PET-OMat-S (machine-learned potential) predicts that In3Al2Ga2Sb2As5 (Cm) has a volume of 27.8 Å³/atom.